BH5Hg (C2/c) was studied in HSE06, where its CBM effective mass equals 0.37 m_e.